First-principles data

## In2Al3As3P2 (space group R3m, No. 160)
DFT (r2SCAN) results
formation energy: -0.54 eV/atom

## Hf2TiS3Se2Te (space group Cm, No. 8)
rVV10 results
formation energy: -1.30 eV/atom

## NbPtGa (space group F-43m)
PET-OMat-S (machine-learned potential) results
formation energy: -0.59 eV/atom

## MnNiPdSe6 (space group P312, No. 149)
DFT (LDA) results
remark: not the ground state; doubtful: it includes the strain energy of another functional's geometry
formation energy: -0.28 eV/atom

## ZrNiAgAl (space group P-6m2, No. 187)
OFR2 results
remark: doubtful: it includes the strain energy of another functional's geometry
formation energy: -0.35 eV/atom

## Sr6Bi3I2Br (space group C2/m)
BLYP results
formation energy: -1.39 eV/atom

## Na2La4Ta2S11O (space group P1, No. 1)
DFT (r2SCAN) results
formation energy: -2.01 eV/atom

## Pb4SnS3Se2 (space group I4mm, No. 107)
PBEsol+SOC results
remark: doubtful: it includes the strain energy of another functional's geometry
formation energy: -0.47 eV/atom

## Zn3GaO4 (space group I-42m, No. 121)
DFT (LDA) results
formation energy: -1.61 eV/atom

## Tl2SnHg2Te4 (space group C2/m, No. 12)
DFT (r2SCAN) results
formation energy: -0.23 eV/atom

## InGa2Te2 (space group R3m, No. 160)
DFT (PBEsol) results
formation energy: -0.19 eV/atom

## CuSnAsSe (space group R3m)
DFT (LDA) results
formation energy: -0.15 eV/atom

## RbCl2F (space group P4/mmm)
DFT (LDA) results
formation energy: -1.61 eV/atom

## SrCdIn2Sn (space group I4mm, No. 107)
DFT (LDA) results
formation energy: -0.35 eV/atom

## Rb2KTeH (space group P4/mmm)
r2SCAN+D3(BJ)-ATM results
formation energy: -0.87 eV/atom

## Ti4O2PSe (space group P-6m2, No. 187)
DFT (r2SCAN) results
formation energy: -1.78 eV/atom

## SnAgIn (space group P4/nmm, No. 129)
DFT (PBEsol) results
formation energy: 0.01 eV/atom

## Ba6TiO8 (space group Fm-3m, No. 225)
DFT (r2SCAN) results
formation energy: -2.93 eV/atom

## MgZr3Au2NiAl2 (space group Amm2, No. 38)
hybrid DFT (HSE06) results
formation energy: -0.60 eV/atom

## PdGaSn (space group F-43m)
DFT (LDA) results
formation energy: -0.40 eV/atom

## CsPH2 (space group Imm2, No. 44)
PET-MAD-S 1.6 (machine-learned potential) results
formation energy: -0.36 eV/atom

## RaZrO3 (space group Pm-3m, No. 221)
hybrid DFT (HSE06) results
remark: doubtful: it includes the strain energy of another functional's geometry
formation energy: -3.33 eV/atom

## TaMoIr2 (space group Cmmm)
hybrid DFT (HSE06) results
remark: doubtful: it includes the strain energy of another functional's geometry
formation energy: -0.53 eV/atom

## Nb3VP4 (space group P3m1, No. 156)
WC results
formation energy: -0.84 eV/atom